Computed values

Compound, Case, Functional, Remark, Isotropic HFCC for ¹³C [MHz], b(¹³C) (where A∥ = a + 2b) [MHz]
4H-carborundum, "defect pair of a P atom occupying a Si lattice site and an O interstitial defect, 4H polytype, charge 0, spin 1/2, on the hexagonal site of Si, about Cs symmetry, nucleus: C with 4 Si at 1.88 to 1.90 Å, 3.52 Å from the atom with the most spin, mean of 2 alike", r2SCAN on HSE06 geometries, this charge is never the stable one; in a test radical the isotropic part was over 25% off the all-electron value, 19.7, 0.27